First-principles data

rearranged form of bare monoclinic HfO2(001), then modified (O replaced by S: 0.9 per nm²), recoil ejection of S from the surface, kick along the outward normal to the S atom, which has 3 S-Hf bonds to the surface and is outermost, 1.06 nm² cell at 0 K, one trajectory after a recoil of 8.566 eV by r2SCAN molecular dynamics => spin moment inside the atomic spheres of the sulfur at 7.62 fs 0.00 Bohr magnetons, spin moment inside the atomic spheres of the sulfur at 15.91 fs 0.00 Bohr magnetons, spin moment inside the atomic spheres of the sulfur at 23.9 fs 0.00 Bohr magnetons, spin moment inside the atomic spheres of the sulfur at 35.81 fs 0.34 Bohr magnetons, spin moment inside the atomic spheres of the sulfur at 51.76 fs 0.80 Bohr magnetons, spin moment inside the atomic spheres of the sulfur at 69.76 fs 0.88 Bohr magnetons